Calculated properties

| Formula | System | Functional | Remark | Result |
|---|---|---|---|---|
| amorphous SiO2 with 4.1×10¹⁴ OH/cm² | bis(ethylcyclopentadienyl)ruthenium adsorbed on a full inhibitor layer of phenylphosphonic acid (bound by PhPO3H2 + OH* → PC6H6O3* + H2O; 3.4 per nm²), A = 1.45 nm², P = 10 Pa | transition-state theory on optB88-vdW//r2SCAN+rVV10 | not checked against measurements; one patch of a glass that a learned potential made; the slab has a lower form; with estimated vibrations | log10 θeq of the intact molecule at 250 °C, neglecting reactions -6.8 |
| clean TiN(100) | MoCl5 adsorbed on a full inhibitor layer of imidazole (bound by imidazole → C3H3N2* + ½ H2; 3.9 per nm²), less one molecule per cell,, A = 1.78 nm², P = 10 Pa | transition-state theory on r2SCAN+rVV10 | not checked against measurements; the inhibitors move aside, over an unknown barrier; with estimated vibrations | log10 θeq of the intact molecule at 400 °C, neglecting reactions 0.0 |
| amorphous HfO2 with 6.7×10¹⁴ OH/cm² | diethylzinc adsorbed on a full inhibitor layer of butanethiol (bound by BuSH + OH* → C4H9S* + H2O; 3.3 per nm²), less one molecule per cell,, A = 1.19 nm², P = 10 Pa | transition-state theory on rev-vdW-DF2//r2SCAN+rVV10 | not checked against measurements; one patch of a glass that a learned potential made; with estimated vibrations | log10 θeq of the intact molecule at 250 °C, neglecting reactions -8.5 |